Simulation summary

[ωB97M-V//ωB97X-D3(BJ)] gaseous SeO2(OH), name: hydroxodioxoselenium (remark: not checked against measurements; spin-contaminated): vertical IE = 11.21 eV
[HSE06 on r2SCAN geometries] amorphous In-Zn mixed oxide with a molar In-to-Zn ratio of 5:1, Zn atom (bonded to 4 O at 1.89 to 2.01 Å), quenched structure 2, no defects (remark: such values missed their lab check; a learned potential made the glass): ⁶⁷Zn quadrupole coupling constant (C_Q) = -15.3 MHz
[r2SCAN+rVV10] GaN:Mg,Ta (33.3 and 16.7 cat%, respectively), layered hexagonal structure with the layers fixed flat, fully relaxed Ga₂₄Mg₁₆Ta₈N₄₈ supercell, one special quasi-random structure (remark: not checked against measurements): lattice parameter a = 3.471 Å, unit-cell parameter c = 4.424 Å
[LAK + Boltzmann transport] C54 TiSi2(001) with one adsorbed Ta atom per cell, 157 Å² surface cell, with a the shortest axis and c the longest (remark: the same calculation in r2SCAN missed its lab check on pure metals; the bare face reconstructs in this cell; includes a change of the whole surface's reconstruction): diffusivity of surface scattering, 1 - p (0 if perfectly specular) = 0.782, excess resistivity × film thickness per surface, thick-film limit, mean over current directions = 12.80 μΩ cm nm, thickness-normalised excess resistivity Δρ·d for one surface of a thick film, current in the [100] direction = 14.13 μΩ cm nm, thickness-normalised excess resistivity Δρ·d for one surface of a thick film, current in the [010] direction = 11.44 μΩ cm nm, effective diffuse-scattering area per defect = 81.4 Å², ρt (defective) − ρt (clean), scaled to an areal defect density of 1 nm⁻² = 13.32 μΩ cm nm
[PBEsol ΔSCF on r2SCAN+rVV10 geometries] silanol-terminated α-quartz SiO₂(0001) slab (geminal SiOH: 9.7 nm⁻²), Hf atom (bonded to 4 Cl, and to 2 O of the surface) of intact adsorbed HfCl4, surface coverage 0.70 nm⁻² (remark: its lab check passed, but had no case like this; its calibration, in a metal, may not carry over; less sure for a transition metal in a compound): Hf 4f7/2 core ionization energy (relative to the vacuum level of the surface with no adsorbate, calibrated using one experimental peak) = 22.45 eV
[scalar-relativistic Hartree-Fock] an isolated pair of neutral He and Sc atoms, lowest electronic state found, relative to the separate atoms (remark: not checked against measurements): pair potential V(r) at r = 3.25 Å = 0.112 eV, pair potential V(r) at r = 3.5 Å = 0.071 eV
[scalar-relativistic LDA] isolated neutral F–In diatomic system, lowest-energy state found, classical scattering from the repulsive branch, as a function of c.m. collision energy (remark: not checked against measurements): momentum transfer cross-section σ_mt at a collision energy of 100 eV = 3.14 Å², momentum transfer cross-section σ_mt at a collision energy of 300 eV = 1.86 Å², momentum transfer cross-section σ_mt at a collision energy of 1000 eV = 0.928 Å², momentum transfer cross-section σ_mt at a collision energy of 3000 eV = 0.431 Å²
[ωB97M-V//r2SCAN+rVV10] Hf(OtBu)4 adsorbed on β-Si3N4(0001) with 6.0 NH2 and 6.0 NH per nm², non-dissociative adsorption, θ = 0.67 nm⁻² (remark: not checked against measurements): adsorption energy (negative if bound) = -1.05 eV
[HSE06 on r2SCAN+rVV10 geometries] antipolar orthorhombic (Pbca) HfO₂ doped with 6.25 cat.% Al, charge-compensated by oxygen vacancies on 1.56% of the O sites, coherent with the (001) plane of the polar phase at -2% biaxial strain, in its own most stable orientation, one SQS supercell (Hf₃₀Al₂O₆₃) (remark: not checked against measurements): ΔE vs. polar Pca21 film = -25.8 meV per formula unit
[rev-vdW-DF2//r2SCAN+rVV10] iPrCpH adsorbed on hydroxylated α-Al2O3(0001), with 15.3 bridging OH per nm², non-dissociative adsorption, θ = 0.73 nm⁻² (remark: not checked against measurements): adsorption energy (negative if bound) = -0.70 eV
[rev-vdW-DF2] CH₃N(C)CH₂CHCH₂ on Ni(111): shortest C–Ni bond length between adsorbate and surface = 1.85 Å, length of the longest C-N bond within the adsorbed species = 1.48 Å, largest C-C bond length inside the adsorbate = 1.51 Å
[r2SCAN+rVV10//rev-vdW-DF2] CF₃C(O)₂CHC(O)CF₂O* → CF₃C(O)₂CHC(O)CFO* + F* on Cu(111) (remark: the same calculation in rev-vdW-DF2 missed its lab check; the saddle is mainly another motion than the bond's breaking): E_a from the adsorbed reactant = 0.29 eV
[r2SCAN] the (31-43) twin boundary in hcp Os (remark: not checked against measurements): work of separation relative to the crystal's relaxed free surfaces = 5.50 J m-2, Griffith work of fracture of the perfect crystal on the boundary planes = 8.14 J m-2
[ωB97M-V//ωB97X-D3(BJ)] gas-phase dissociative electron attachment e⁻ + MoCl3(NCMe)2 → MoCl2(NCMe)2⁻ + Cl, NCMe: acetonitrile (remark: not checked against measurements; a ground state's spin is unsure): thermodynamic threshold energy at 0 K = 3.28 eV
[HISS] β-gallium oxide (C2/m, No. 12), H–vacancy defect pair (Hᵢ–V(O)), O site, CN = 3 (Ga), d_avg = 1.91 Å, M = 0 μB (q = +3), 1 μB (q = +2), metastable at q = +3 (remark: it has rearranged away from the named sites; one charge is never the lowest (negative U); the pair isn't bound at some charges): configuration coordinate displacement ΔQ for the +3/+2 transition = 6.79 amu^½ Å, ΔR_max between charge states +3 and +2 = 0.71 Å
[r2SCAN+rVV10] Si₄₄N₆₂H₂₆ supercell representing amorphous SiN:H with 20 at% H, one NO molecule, in the transition state at the diffusion bottleneck of one model cell, within a ring of 9 silicon and 9 nitrogen atoms, centred 1.69 Å from the nearest atom of the undistorted glass, with a closest contact of 1.93 Å between O and H (remark: the glass is a bond-switching model; the search can miss sites where the gas takes an electron or reacts; for the intact gas, which may also react with the glass): highest harmonic vibrational wavenumber of the guest in the rigid glass = 1810 1/cm, guest harm. vib. freq. (2nd highest, glass fixed) = 350 1/cm, harmonic vibrational frequency of the guest's 3rd highest mode with the glass atoms frozen = 290 1/cm, harmonic vibrational frequency of the guest's 4th highest mode with the glass atoms frozen = 240 1/cm, harmonic vibrational frequency of the guest's 5th highest mode with the glass atoms frozen = 170 1/cm